DFT results

1. sinoite (Si<sub>2</sub>N<sub>2</sub>O), substitutional phosphorus on the silicon site, charge -2, spin 1/2, about C1 symmetry, nucleus: Si with 1 O at 1.63 Å and 3 N at 1.72 to 1.76 Å, 3.13 Å from the atom with the most spin: DD-PBE0 on HSE06 geometries (remark: this charge is never the stable one; the isotropic part lacks core polarization) isotropic HFCC of ²⁹Si -11.2 MHz, axial spin-dipolar term b of the ²⁹Si A-tensor (A∥ = a<sub>iso</sub> + 2b) -1.42 MHz
2. β-Si<sub>3</sub>N<sub>4</sub>, defect pair of a nitrogen monovacancy and the hydrogen interstitial, charge -1, spin 1/2, on the N site with 3 Si at a mean 1.74 Å, about C1 symmetry, nucleus: Si with 1 H at 1.71 Å and 3 N at 1.77 to 1.81 Å, 2.93 Å from the atom with the most spin: DD-PBE0 on HSE06 geometries (remark: this charge is never the stable one; the isotropic part lacks core polarization) isotropic HFCC of ²⁹Si -439 MHz, axial spin-dipolar term b of the ²⁹Si A-tensor (A∥ = a<sub>iso</sub> + 2b) -21.2 MHz
3. Si-I, copper on a lattice site, charge +1, spin 1, about C3v symmetry, nucleus: Si with 4 Si at 2.35 to 2.36 Å, 3.85 Å from the atom with the most spin, mean of 6 alike: DD-PBE0 on HSE06 geometries (remark: the ground state is unsure; the isotropic part lacks core polarization) isotropic HFCC of ²⁹Si -2.89 MHz, axial spin-dipolar term b of the ²⁹Si A-tensor (A∥ = a<sub>iso</sub> + 2b) -2.15 MHz
4. 3C-SiC (F-43m, no. 216), defect pair of a carbon monovacancy and a silicon monovacancy, 3C polytype, charge +1, spin 3/2, about C3v symmetry, nucleus: Si with 4 C at 1.88 to 1.89 Å, 4.61 Å from the atom with the most spin, mean of 6 alike: DD-PBE0 on HSE06 geometries (remark: a state with opposed spins is lower; not HSE06's ground state; the isotropic part lacks core polarization) isotropic HFCC of ²⁹Si -2.14 MHz, axial spin-dipolar term b of the ²⁹Si A-tensor (A∥ = a<sub>iso</sub> + 2b) -0.46 MHz
5. alpha-quartz SiO<sub>2</sub> (P3<sub>2</sub>21, no. 154), defect pair of substitutional aluminum on the silicon site and substitutional carbon on the silicon site, charge 0, spin 1/2, about C1 symmetry, nucleus: Si with 4 O at 1.60 to 1.66 Å, 1.66 Å from the atom with the most spin: PBEsol on HSE06 geometries (remark: the isotropic part lacks core polarization) isotropic HFCC of ²⁹Si 38.6 MHz, axial spin-dipolar term b of the ²⁹Si A-tensor (A∥ = a<sub>iso</sub> + 2b) -0.73 MHz
6. zincblende Si<sub>0.5</sub>Ge<sub>0.5</sub> (F-43m, no. 216), defect pair of a germanium monovacancy and the fluorine interstitial, an ordered alloy, charge -1, spin 1, about Cs symmetry, nucleus: Si with 4 Ge at 2.39 to 2.40 Å, 2.39 Å from the atom with the most spin, mean of 2 alike: r2SCAN on HSE06 geometries (remark: the isotropic part lacks core polarization) isotropic HFCC of ²⁹Si -6.21 MHz, axial spin-dipolar term b of the ²⁹Si A-tensor (A∥ = a<sub>iso</sub> + 2b) -1.40 MHz